Simulation summary

alpha-cristobalite SiO₂ (101) surface, single silanol coverage 4.9 /nm², reaction O-SiMe2(NMe2)* + O3 → O-SiMe2(NMeCH2-OOOH)* (oxidant's insertion; following O-H* + SiMe2(NMe2)2 → O-SiMe2(NMe2)* + HNMe2; the grafted Si is bonded to one O of the surface), slab model with a 1.63 nm² lateral cell by r2SCAN+rVV10 → length of the new C-O bond in the product 1.50 Å, length of the new H-O bond in the product 0.97 Å